Crystal, System, Method, Remark, Result
"free-standing Hf₀.₅Zr₀.₅O₂ slab (parent phase: monoclinic P21/c, orientation: (001), cation layers: 6)", "cations ordered in alternating Hf and Zr planes, 2 HCl per surface, in-plane cell area 27 Å²", r²SCAN+rVV10, not checked against measurements; sensitive to the arrangement of H, mean bond length of Cl bound to 1 cation (at the face with the lower vacuum level) 2.53 Å; mean Bader charge of Cl bound to 1 cation (at the face with the lower vacuum level) -0.68 e; average bond length of 2-fold coordinated Cl at the surface with the lower vacuum level 2.63 Å; average Bader charge Q_B of chlorine with 2 neighbouring cations at the face where the vacuum level is lower -0.66 e; average bond length of 3-fold coordinated O at the surface with the lower vacuum level 2.07 Å; average Bader charge Q_B of oxygen with 3 neighbouring cations at the face where the vacuum level is lower -1.29 e
"free-standing ZrO₂ slab (parent phase: monoclinic P21/c, orientation: (001), cation layers: 6)", each surface carrying 1 added HCl per 27 Å², r²SCAN+rVV10, not checked against measurements; sensitive to the arrangement of H, mean bond length of Cl bound to 1 cation (at the face with the higher vacuum level) 2.49 Å; mean Bader charge of Cl bound to 1 cation (at the face with the higher vacuum level) -0.70 e; mean bond length of oxygen with 2 cation neighbours on the face of higher vacuum level E_vac 1.98 Å; average net Bader charge of O with 2 cation neighbors at the face with the higher E_vac -1.25 e; mean bond length of oxygen with 3 cation neighbours on the face of higher vacuum level E_vac 2.08 Å; average net Bader charge of O with 3 cation neighbors at the face with the higher E_vac -1.30 e
a free-standing (101) film of 8 cation layers cut from polar orthorhombic (Pca21) HfO2, "polar axis c, with 1 HCl taken up on each face per 36 Å² cell", r²SCAN+rVV10, not checked against measurements; it may have no barrier to the lower form; only metastable, mean bond length of Cl bound to 1 cation (at the polarization's negative face) 2.36 Å; mean Bader charge of Cl bound to 1 cation (at the polarization's negative face) -0.64 e; average M–O_3c bond length on the negative polar face 2.09 Å; mean QTAIM charge of O coordinated by 3 cations at the negative-polarization surface -1.29 e; mean bond distance of OH with 1 neighboring cation at the surface with negative polarization charge 1.91 Å; average Bader charge of OH coordinated to 1 cation on the negatively polarized surface -0.61 e
8-cation-layer unsupported (100) slab of anatase TiO₂ (space group I41/amd), 4 adsorbed HCl per face in a 2×1 cell (72 Å²), r²SCAN+rVV10, not checked against measurements, avg. bond length of surface Cl (bound to 1 cation) 2.27 Å; mean net atomic charge from Bader analysis for surface chlorine bound to 1 cation -0.57 e; mean d(M–Cl_2c) at the surface 2.48 Å; mean net Bader charge of surface Cl coordinated to 2 metal atoms -0.65 e; mean d(M–O_2c) at the surface 1.82 Å; mean net Bader charge of surface O coordinated to 2 metal atoms -1.03 e